First-principles data

| compound | space group | system | method | elastic strain energy [meV per atom] | half-trace of the in-plane stress tensor (compression negative) [GPa] |
|---|---|---|---|---|---|
| rhombohedral aluminum carbide | - | under biaxial strain of -2.4% in the (0001) plane | PET-OMat-S (machine-learned potential) | 18.64 | -11.15 |
| c-boron arsenide | - | under biaxial strain of +2% in the (001) plane | PET-OMat-S (machine-learned potential) | 9.234 | 5.222 |
| wurtzite InN | P63mc | +3.6% biaxial strain in the (0001) plane, other dimensions held | GFN1-xTB (tight binding) | 22.61 | 5.330 |
| trigonal silicon carbide | P3m1 | +1.5% (0001) biaxial strain, out-of-plane dimension fixed | PET-OMat-S (machine-learned potential) | 7.578 | 7.192 |